| Compound | System | Method | Remark | ⁶⁷Zn quadrupole coupling C_Q (eQV_zz/h) [MHz] |
|---|---|---|---|---|
| low-density non-crystalline InGaZnO4 (mass density 5.24 g/cm³) | Zn atom (bonded to 4 O; 2.97 Å from the defect) at an O vacancy holding two H (charge +2; as one H on metal and a hydroxyl; the missing O was bonded to 1 In, 1 Ga and 1 Zn; nearest metals Ga at 1.6 Å, Zn at 2.0 Å, Zn at 3.0 Å, In at 3.0 Å and In at 3.6 Å) | HSE06 on r²SCAN geometries | such values missed their lab check; a learned potential made the glass | 29.5 |